Computed values

## prereaction complex for the ligand exchange HfH₃Cl(g) + BH₃(g) → HfH₄(g) + BH₂Cl(g), total electron spin 0
ωB97X-D3(BJ) results
Mayer bond index of the additional H–B bond joining the two reactants: 0.67
Hirshfeld charge of the first reactant fragment: 0.13 e